Simulation summary

We ran r2SCAN meta-GGA on ZnPtTeO6 in P-31c and found that its high-frequency dielectric constant is 5.22, its ε_ion is 7.01, its refractive index is 2.29, its birefringence is 0.410, its sub-bandgap reflectance is 0.153 and its electronic polarizability is 14.2 Å³ per formula unit.
We ran HSE06 hybrid DFT on K4Au6S5 in P-62c and found that its high-frequency dielectric constant is 4.69, its refractive index is 2.17, its birefringence is 0.162, its sub-bandgap reflectance is 0.136 and its electronic polarizability is 51.0 Å³ per formula unit.
When beta-Cu2V2O7 is calculated with PBEsol+U, the high-frequency dielectric constant is 4.86, the ε_ion is 4.77, the refractive index is 2.20, the birefringence is 0.311, the sub-bandgap reflectance is 0.141 and the electronic polarizability is 19.9 Å³ per formula unit. In experiments on Cu2V2O7 (C2/c), the refractive index is 2.055 (β, at 589 nm).
We ran HSE06 hybrid DFT on strontium scandium selenide (SrSc2Se4) in Cmcm and found that its high-frequency dielectric constant is 7.13, its refractive index is 2.67, its birefringence is 0.068, its sub-bandgap reflectance is 0.207 and its electronic polarizability is 27.5 Å³ per formula unit.
We ran HSE06 hybrid DFT on potassium iron fluoride (KFeF4) in Cmcm and found that its high-frequency dielectric constant is 2.19, its refractive index is 1.48, its birefringence is 0.019, its sub-bandgap reflectance is 0.037 and its electronic polarizability is 6.20 Å³ per formula unit.
When NaYP2O7 in P21 is calculated with HSE06 hybrid DFT, the high-frequency dielectric constant is 2.45, the refractive index is 1.56, the birefringence is 0.020, the sub-bandgap reflectance is 0.048 and the electronic polarizability is 11.9 Å³ per formula unit.
When thallium chromium sulfide (TlCr3S5) in C2/m is calculated with r2SCAN and HSE06, the high-frequency dielectric constant is 8.71, the ε_ion is 11.1, the refractive index is 2.95, the birefringence is 0.218, the sub-bandgap reflectance is 0.244 and the electronic polarizability is 29.7 Å³ per formula unit.
When Ba5Ru2O10 in C2221 is calculated with HSE06 hybrid DFT, the high-frequency dielectric constant is 4.54, the refractive index is 2.13, the birefringence is 0.143, the sub-bandgap reflectance is 0.130 and the electronic polarizability is 35.8 Å³ per formula unit.
When InP3O9 in Cc is calculated with r2SCAN meta-GGA, the high-frequency dielectric constant is 2.55, the ε_ion is 2.96, the refractive index is 1.60, the birefringence is 0.021, the sub-bandgap reflectance is 0.053 and the electronic polarizability is 14.1 Å³ per formula unit.
When calcium aluminum chromium oxide (Ca2AlCrO5) in Ima2 is calculated with HSE06 hybrid DFT, the high-frequency dielectric constant is 3.56, the refractive index is 1.89, the birefringence is 0.084, the sub-bandgap reflectance is 0.094 and the electronic polarizability is 11.6 Å³ per formula unit.
We ran HSE06 hybrid DFT on wurtzite-derived CdGeN2 and found that its high-frequency dielectric constant is 5.62, its refractive index is 2.37, its birefringence is 0.037, its sub-bandgap reflectance is 0.165 and its electronic polarizability is 7.59 Å³ per formula unit.
We ran HSE06 hybrid DFT on cesium chromium sulfide (CsCr5S8) in C2/m and found that its high-frequency dielectric constant is 7.68, its refractive index is 2.77, its birefringence is 0.322, its sub-bandgap reflectance is 0.221 and its electronic polarizability is 44.5 Å³ per formula unit.
We ran HSE06 hybrid DFT on strontium chromium titanium oxide (Sr3CrTi2O9) in C2/m and found that its high-frequency dielectric constant is 5.49, its refractive index is 2.34, its birefringence is 0.112, its sub-bandgap reflectance is 0.162 and its electronic polarizability is 25.1 Å³ per formula unit.
We ran HSE06 hybrid DFT on lanthanum copper oxide (La8Cu3O16) in P1 and found that its high-frequency dielectric constant is 6.45, its refractive index is 2.54, its birefringence is 0.737, its sub-bandgap reflectance is 0.189 and its electronic polarizability is 56.6 Å³ per formula unit.
When lanthanum tin sulfide (La2SnS5) in Pbam is calculated with r2SCAN meta-GGA, the high-frequency dielectric constant is 9.84, the ε_ion is 14.7, the refractive index is 3.14, the birefringence is 0.218, the sub-bandgap reflectance is 0.267 and the electronic polarizability is 32.5 Å³ per formula unit.
We ran r2SCAN and r2SCAN+rVV10 on P2TeS8 in C2/m (remark: has imaginary modes) and found that its high-frequency dielectric constant is 7.70, its refractive index is 2.78, its birefringence is 1.538, its sub-bandgap reflectance is 0.221, its electronic polarizability is 47.7 Å³ per formula unit and its frequency of the highest polar LO mode is 610 1/cm.
When Co4B2S6O25 in P-1 is calculated with HSE06 hybrid DFT, the high-frequency dielectric constant is 2.71, the refractive index is 1.65, the birefringence is 0.007, the sub-bandgap reflectance is 0.060 and the electronic polarizability is 36.4 Å³ per formula unit.
We ran HSE06 hybrid DFT on BaSrMgP2 in Cmc21 and found that its high-frequency dielectric constant is 7.15, its refractive index is 2.67, its birefringence is 0.069, its sub-bandgap reflectance is 0.208 and its electronic polarizability is 22.7 Å³ per formula unit.
When Ca2GeB2O7 in P-421m is calculated with r2SCAN meta-GGA, the high-frequency dielectric constant is 3.12, the ε_ion is 6.62, the refractive index is 1.77, the birefringence is 0.031, the sub-bandgap reflectance is 0.077 and the electronic polarizability is 12.5 Å³ per formula unit.
We ran r2SCAN meta-GGA on Sc4N2S3 in C2/m and found that its high-frequency dielectric constant is 6.93, its ε_ion is 10.6, its refractive index is 2.63, its birefringence is 0.105, its sub-bandgap reflectance is 0.202 and its electronic polarizability is 24.9 Å³ per formula unit.
We ran HSE06 hybrid DFT on NbOCl3 in P42/mnm and found that its high-frequency dielectric constant is 3.99, its refractive index is 2.00, its birefringence is 0.240, its sub-bandgap reflectance is 0.111 and its electronic polarizability is 13.4 Å³ per formula unit.
We ran r2SCAN+U and HSE06 on lanthanum chromium tungsten oxide (LaCrWO6) in P-31c and found that its high-frequency dielectric constant is 4.33, its ε_ion is 23.4, its refractive index is 2.08, its birefringence is 0.170, its sub-bandgap reflectance is 0.123 and its electronic polarizability is 15.0 Å³ per formula unit.
When barium aluminum phosphide (Ba3Al3P5) in R-3c is calculated with r2SCAN and r2SCAN+rVV10, the high-frequency dielectric constant is 7.29, the ε_ion is 8.23, the refractive index is 2.70, the birefringence is 0.026, the sub-bandgap reflectance is 0.211 and the electronic polarizability is 48.1 Å³ per formula unit.
When LiSrTa2O6(OH) in Ama2 is calculated with HSE06 hybrid DFT, the high-frequency dielectric constant is 3.81, the refractive index is 1.95, the birefringence is 0.120, the sub-bandgap reflectance is 0.104 and the electronic polarizability is 16.6 Å³ per formula unit.